Computed values

Task: estimate the r2SCAN meta-GGA result for cubic ThMnRh2 intermetallic (Fm-3m).
Answer: density ρ 10.97 g/cm^3, energy relative to competing phases 136 meV per atom, cohesive energy per atom 5.62 eV atom⁻¹ and N(E_F) 0.51 per eV per atom

Q: What does r2SCAN meta-GGA give for monoclinic Zr2Pd2CuAu3 intermetallic (P21/m)?
A: The density ρ is 12.90 g/cm^3, the cohesive energy per atom is 4.81 eV atom⁻¹ and the N(E_F) is 0.429 per eV per atom.

Q: What does r2SCAN meta-GGA give for orthorhombic titanium tungsten boride TiWB3 (Cmcm)?
A: The density ρ is 9.51 g/cm^3, the energy relative to competing phases is 2 meV per atom, the cohesive energy per atom is 7.05 eV atom⁻¹ and the N(E_F) is 0.25 per eV per atom.

Task: estimate the r2SCAN meta-GGA result for CuAlBPN4 (I-4).
Answer: density ρ 4.56 g/cm^3, energy relative to competing phases 135 meV per atom and cohesive energy per atom 5.30 eV atom⁻¹

Q: What does r2SCAN meta-GGA give for rhombohedral zirconium cadmium gallium nitride Zr16Cd5Ga5N8 (R3m)?
A: The density ρ is 7.17 g/cm^3, the energy relative to competing phases is 60 meV per atom, the cohesive energy per atom is 5.50 eV atom⁻¹ and the N(E_F) is 0.34 per eV per atom.

Task: estimate the r2SCAN meta-GGA result for orthorhombic AcAl3 intermetallic (Cmcm).
Answer: density ρ 5.28 g/cm^3, energy relative to competing phases -31 meV per atom, cohesive energy per atom 4.01 eV atom⁻¹ and N(E_F) 0.21 per eV per atom

Q: What does r2SCAN meta-GGA give for rhombohedral sodium bismuth niobium oxide Na4BiNb3O12 (R-3)?
A: The density ρ is 4.85 g/cm^3, the energy relative to competing phases is 24 meV per atom and the cohesive energy per atom is 5.35 eV atom⁻¹.

Task: estimate the r2SCAN meta-GGA result for Lu2CuGa3 (P3m1).
Answer: density ρ 9.30 g/cm^3, energy relative to competing phases -14 meV per atom, cohesive energy per atom 4.14 eV atom⁻¹ and N(E_F) 0.17 per eV per atom